Simulation summary

Ta (Im-3m, No. 229), freestanding 0.7-nm-thick (110)-oriented thin film, 3 atomic layers, with 6.5 N atoms/nm² adsorbed in an ordered layer on the top face by RPBE on rescaled r²SCAN geometries (remark: not checked against measurements) → adsorption energy per N atom (against ½ N2, negative if bound, without zero-point energy) -1.93 eV
Al<sub>3</sub>Sc (Pm-3m, No. 221), freestanding 3.07-nm-thick (111)-oriented thin film, 13 atomic layers, with 3.5 N atoms/nm² adsorbed in an ordered layer on the top face by PBEsol on rescaled r²SCAN geometries (remark: not checked against measurements) → adsorption energy per N atom (against ½ N2, negative if bound, without zero-point energy) -1.30 eV
NiAl (Pm-3m, No. 221), freestanding 0.74-nm-thick (111)-oriented thin film, 9 atomic layers, both faces Al-terminated, with 7.1 N atoms/nm² adsorbed in an ordered layer on the top face by PBEsol on rescaled r²SCAN geometries (remark: not checked against measurements) → adsorption energy per N atom (against ½ N2, negative if bound, without zero-point energy) -0.38 eV